{"compound": "amorphous InGaZnO4", "system": "O atom (neighbours Ga at 1.88 Å (which has 5 O), Zn at 2.00 Å (5 O), In at 2.10 Å (5 O), In at 2.17 Å (5 O)), defect-free, quenched sample 1, 1 eV broadening, energy scale calibrated to ZnO's measured peak", "method": "r2SCAN with a full core hole", "remark": "such values missed their lab check; a learned potential made the glass", "O K-edge absorption onset at a cross section of 0.25 Mb [eV]": 532.52, "intensity-weighted mean energy of the O K-edge absorption (528–548 eV) [eV]": 538.91, "oxygen K-edge absorption peak energy (1st of 3 peaks) [eV]": 533.8, "energy of the 2nd of 3 peaks in the O K-edge XANES [eV]": 537.5, "E_peak (O K-edge absorption, peak 3 of 3) [eV]": 538.9}